DFT results

Task: estimate the ωB97M-V//r2SCAN+rVV10 result for the reaction ZrCl3* + F* + HCl(g) → ZrCl4* + HF(g) at a top Zr atom (originally bonded to 6 F) on amorphous ZrF4 (1.39 nm² cell) (remark: not checked against measurements; a state may be metastable; one site of one small amorphous model).
Answer: reaction energy for uptake of the ligand 0.69 eV

Q: What does r2SCAN+rVV10 give for the reaction Zr(OCH3)* + F* + CH3OH(g) → Zr(OCH3)2* + HF(g) at a top Zr atom (originally bonded to 6 F) on β-ZrF₄(100) surface (1.54 nm² surface cell) (remark: not checked against measurements; a state may be metastable)?
A: The reaction energy for uptake of the ligand is 0.28 eV.